When AlRh<sub>2</sub>Y<sub>2</sub> (Immm) is calculated with r2SCAN meta-GGA, the plasma frequency is 3.64 eV, the rms Fermi velocity is 4.52 ×10⁵ m/s, the resistivity times mean free path is 18.8 ×10⁻¹⁶ Ω m², the lowest plasma frequency is 2.47 eV, the highest plasma frequency is 5.05 eV and the resistivity times mean free path along best axis is 11.3 ×10⁻¹⁶ Ω m².
We ran r2SCAN meta-GGA on SnAlPt (F-43m) and found that its plasma frequency is 7.29 eV, its rms Fermi velocity is 11.1 ×10⁵ m/s and its resistivity times mean free path is 10.7 ×10⁻¹⁶ Ω m².
When Cd<sub>3</sub>Li (P6<sub>3</sub>/mmc) is calculated with r2SCAN meta-GGA, the plasma frequency is 7.00 eV, the rms Fermi velocity is 12.0 ×10⁵ m/s, the resistivity times mean free path is 12.4 ×10⁻¹⁶ Ω m², the lowest plasma frequency is 6.78 eV, the highest plasma frequency is 7.11 eV and the resistivity times mean free path along best axis is 12.3 ×10⁻¹⁶ Ω m².
When Sn<sub>8</sub>Ag<sub>3</sub>Ba<sub>3</sub> (C2/m) is calculated with r2SCAN meta-GGA, the plasma frequency is 3.26 eV, the rms Fermi velocity is 6.18 ×10⁵ m/s, the resistivity times mean free path is 31.6 ×10⁻¹⁶ Ω m², the lowest plasma frequency is 1.70 eV, the highest plasma frequency is 4.02 eV and the resistivity times mean free path along best axis is 22.7 ×10⁻¹⁶ Ω m².
We ran r2SCAN meta-GGA on Sn<sub>7</sub>La<sub>3</sub> (Cmmm) and found that its plasma frequency is 3.43 eV, its rms Fermi velocity is 5.40 ×10⁵ m/s, its resistivity times mean free path is 25.2 ×10⁻¹⁶ Ω m², its lowest plasma frequency is 2.82 eV, its highest plasma frequency is 3.92 eV and its resistivity times mean free path along best axis is 21.0 ×10⁻¹⁶ Ω m².
We ran r2SCAN meta-GGA on AmLi<sub>4</sub>Sb<sub>2</sub> (R-3m) and found that its plasma frequency is 1.26 eV, its rms Fermi velocity is 3.44 ×10⁵ m/s, its resistivity times mean free path is 111 ×10⁻¹⁶ Ω m², its lowest plasma frequency is 1.09 eV, its highest plasma frequency is 1.33 eV and its resistivity times mean free path along best axis is 95.6 ×10⁻¹⁶ Ω m².
When La<sub>8</sub>Si<sub>3</sub>Te<sub>4</sub>S (R-3m) is calculated with r2SCAN+rVV10, the plasma frequency is 2.93 eV, the rms Fermi velocity is 5.78 ×10⁵ m/s, the resistivity times mean free path is 33.4 ×10⁻¹⁶ Ω m², the lowest plasma frequency is 2.73 eV, the highest plasma frequency is 3.03 eV and the resistivity times mean free path along best axis is 31.9 ×10⁻¹⁶ Ω m².
When Zn<sub>2</sub>RhNi<sub>2</sub> (C2/m) is calculated with r2SCAN meta-GGA, the plasma frequency is 4.41 eV, the rms Fermi velocity is 3.61 ×10⁵ m/s, the resistivity times mean free path is 11.1 ×10⁻¹⁶ Ω m², the lowest plasma frequency is 3.44 eV, the highest plasma frequency is 5.45 eV and the resistivity times mean free path along best axis is 8.45 ×10⁻¹⁶ Ω m².
When CuPt<sub>4</sub>Ni<sub>4</sub> (I4/mmm) is calculated with r2SCAN meta-GGA, the plasma frequency is 5.30 eV, the rms Fermi velocity is 3.93 ×10⁵ m/s, the resistivity times mean free path is 8.94 ×10⁻¹⁶ Ω m², the lowest plasma frequency is 5.04 eV, the highest plasma frequency is 5.43 eV and the resistivity times mean free path along best axis is 8.84 ×10⁻¹⁶ Ω m².
We ran r2SCAN+rVV10 on Hg<sub>2</sub>KF<sub>6</sub> (C2/m) and found that its plasma frequency is 2.13 eV, its rms Fermi velocity is 3.38 ×10⁵ m/s, its resistivity times mean free path is 36.9 ×10⁻¹⁶ Ω m², its lowest plasma frequency is 0.11 eV, its highest plasma frequency is 3.68 eV and its resistivity times mean free path along best axis is 12.4 ×10⁻¹⁶ Ω m².
When Sc2Hf4Ga3N3 (C2/c) is calculated with r2SCAN meta-GGA, the plasma frequency is 3.32 eV, the rms Fermi velocity is 5.06 ×10⁵ m/s, the resistivity times mean free path is 24.5 ×10⁻¹⁶ Ω m², the lowest plasma frequency is 1.97 eV, the highest plasma frequency is 3.83 eV and the resistivity times mean free path along best axis is 19.3 ×10⁻¹⁶ Ω m².
We ran r2SCAN meta-GGA on Ta6Mn5Co (Immm) and found that its plasma frequency is 3.73 eV, its rms Fermi velocity is 5.56 ×10⁵ m/s, its resistivity times mean free path is 21.1 ×10⁻¹⁶ Ω m², its lowest plasma frequency is 3.54 eV, its highest plasma frequency is 3.87 eV and its resistivity times mean free path along best axis is 19.2 ×10⁻¹⁶ Ω m².
When ScHfZr (I4mm) is calculated with r2SCAN meta-GGA, the plasma frequency is 3.49 eV, the rms Fermi velocity is 2.71 ×10⁵ m/s, the resistivity times mean free path is 11.8 ×10⁻¹⁶ Ω m², the lowest plasma frequency is 3.35 eV, the highest plasma frequency is 3.76 eV and the resistivity times mean free path along best axis is 10.6 ×10⁻¹⁶ Ω m².
We ran r2SCAN meta-GGA on Ca<sub>6</sub>Ba<sub>5</sub> (Immm) and found that its plasma frequency is 1.30 eV, its rms Fermi velocity is 2.16 ×10⁵ m/s, its resistivity times mean free path is 68.4 ×10⁻¹⁶ Ω m², its lowest plasma frequency is 1.11 eV, its highest plasma frequency is 1.44 eV and its resistivity times mean free path along best axis is 56.8 ×10⁻¹⁶ Ω m².
When ZrCo4Zn (F-43m) is calculated with r2SCAN meta-GGA, the plasma frequency is 3.86 eV, the rms Fermi velocity is 2.52 ×10⁵ m/s, the resistivity times mean free path is 9.42 ×10⁻¹⁶ Ω m² and the spin polarisation of current is 14 %.
We ran r2SCAN meta-GGA on CuFeTa<sub>4</sub> (P4/mcc) and found that its plasma frequency is 2.23 eV, its rms Fermi velocity is 1.95 ×10⁵ m/s, its resistivity times mean free path is 21.1 ×10⁻¹⁶ Ω m², its lowest plasma frequency is 1.96 eV, its highest plasma frequency is 2.68 eV and its resistivity times mean free path along best axis is 15.4 ×10⁻¹⁶ Ω m².